Calculated properties

ordered chalcopyrite zinc tin diphosphide, -0.8% uniaxial strain parallel to [001] by hybrid DFT (HSE06) => calculated band gap 1.7 eV; vs observed: unstrained ZnSnP2 (chalcopyrite, I-42d): band gap 1.45 eV
1T-titanium(IV) selenide, -2.4% uniaxial strain parallel to [1-100] by r2SCAN+D3(BJ) => average transverse strain 0.572 %
Sn2Cs2Br3Cl2I (space group Amm2) by DFT (r2SCAN) => V/N 40 A^3/atom
Mg2HgBeSe4 (space group R3m), lattice fixed to that of BeHgMg2S4 by GW (G₀W₀@r2SCAN) => calculated minimum direct energy gap 2.341 eV
rock-salt indium(III) antimonide (space group Fm-3m) by hybrid DFT (HSE06) => calculated band gap 0.0 eV; vs observed: InSb (sphalerite, F-43m): band gap 0.18 eV (at Γ)
Ba2AsTaO6 (space group Fm-3m) by DFT-PBEsol => ΔH_f -2.6 eV/atom
Al3PO7 (space group R3m) by DFT-PBEsol => ε(0) 8
SnSr2BaO (space group P4/mmm) by PET-OMAD-S (machine-learned potential) => compression modulus 44 GPa
Ta3Ti3N4 (space group P4mm), on the lattice of Ta3W3N4 by DFT (r2SCAN) => basal-plane ρ_e-ph at 300 K 31.25 uOhm cm, 300 K lattice-scattering resistivity along c 273.4 uOhm cm, electron-phonon coupling constant λ 0.598, 300 K electron mean free path 2.965 nm
Pd2LaBaP2 (space group P-3m1), P = 3 GPa by WC => average DOS within approximately ±0.2 eV of the Fermi level 0.263 states/eV per atom
Fe3W (space group Pm-3m) by revTPSS => average DOS within approximately ±0.2 eV of the Fermi level 0.965 states/eV per atom, Fermi velocity averaged over the Fermi surface 3.209 10⁵ m/s, spin polarisation near the Fermi level -24.09 %, largest single-site spin moment (m_max) 0.910 Bohr magnetons
RuW2Ti (space group Immm) by DFT (r2SCAN) => electron-phonon coupling constant λ 0.356, 300 K electron mean free path 10.20 nm
ordered MnSe0.125Te0.875 (space group P3m1) by rVV10 (remark: not the ground state) => magnetic moment per atom 2.5 μB/atom
ZnYAsO (space group P4/nmm) by PET-MAD-S 1.6 (machine-learned potential) => mean phonon thermal conductivity κ_ph at a temperature of 300 K 4.646 W/(m K), κ_L (⊥ c, 300 K) 5.742 W/(m K), lattice contribution to the c-axis thermal conductivity at 300 K 2.453 W/(m K), mean phonon thermal conductivity κ_ph at 300 K, excluding phonon-isotope scattering 4.667 W/(m K)
HfCdN2 (space group P3m1) by DFT-PBEsol => compression modulus 180 GPa
Ca2BaBr6 (space group P-31m) by DFT-PBEsol => elastic stiffness coefficient c33 22.84 GPa, elastic stiffness coefficient c44 10.58 GPa, polycrystalline Poisson's ratio ν (Hill average) 0.350, longitudinal sound speed in the polycrystalline material 2.919 km s⁻¹, S-wave velocity of the polycrystalline material 1.401 km s⁻¹, θ_D^el 142.6 K
dimagnesium titanate (Mg2TiO4) (space group P-3m1) by MGGAC => calculated band gap 5.1 eV
Ti3Co2Cu (space group P4/mmm), -3% biaxial strain in the (001) plane by rMS-RPBEl => magnetic moment per atom 0.2 μB/atom
IrMoTa2 (space group P4/mmm) by vdW-DF-cx => average DOS within approximately ±0.2 eV of the Fermi level 0.627 states/eV per atom, Fermi velocity averaged over the Fermi surface 4.697 10⁵ m/s
HfNb2S6 (space group P-31m) by r2SCAN+D3(BJ) => ΔH_f -1.4 eV/atom
PtZrGe (space group P6_3mc) by SOGGA => ΔH_f -1.0 eV/atom
AlCuRu4Mo2 (space group R-3m) by MACE-MPA-0 (machine-learned potential) => compression modulus 282 GPa
CuHSe (space group P-1) by SCAN+rVV10 => average DOS within approximately ±0.2 eV of the Fermi level 0.587 states/eV per atom
GaZn2Cu (space group P6_3/mmc) by PET-OMat-S (machine-learned potential) => ΔH_f 0.0 eV/atom
PdCsH3 (space group P6_3/mmc) by PBEsol+DMFT => largest persistent d-electron local moment in the paramagnet 0.011 Bohr magnetons, maximum equal-time d-shell moment 0.730 Bohr magnetons, m*/m_band 1.014
Lu2Zr2S7 (space group Fd-3m) by SevenNet-l3i5 (machine-learned potential) => Voigt–Reuss–Hill shear modulus 26.78 GPa, Young's modulus (Voigt–Reuss–Hill average) 72.36 GPa, elastic stiffness coefficient c11 136.7 GPa, elastic stiffness coefficient c12 53.11 GPa, elastic stiffness coefficient c44 19.72 GPa, polycrystalline Poisson's ratio ν (Hill average) 0.351
CoMoNbTi (space group F-43m) by BEEF-vdW => lowest zone-center optical phonon frequency (negative if imaginary) 197.9 cm-1
AlB4N4P (space group R3m), shear strain of +3.6% between the [11-20] and [1-100] directions by PET-OMat-S (machine-learned potential) (remark: without LO-TO splitting) => highest Γ-point phonon frequency 1147 cm-1
MgAgCsTe2 (space group I-4m2), lattice fixed to that of CsAgCdTe2 by DFT (r2SCAN) => lowest zone-center optical phonon frequency (negative if imaginary) 41.43 cm-1, mean electronic dielectric constant ε_∞ 5.346, n_∞ (orientational average) 2.312, birefringence Δn (n_e − n_o) -0.172
Sr4Zn2SbAsBi2 (space group Cm) by DFT-PBEsol => V/N 31 A^3/atom
Al3RuNb2 (space group R-3m) by DFT (r2SCAN) => V/N 16 A^3/atom
Rh2O3(II)-type gallia, -1% uniaxial strain parallel to [001] by DFT-PBEsol => lowest zone-center optical phonon frequency (negative if imaginary) 134.9 cm-1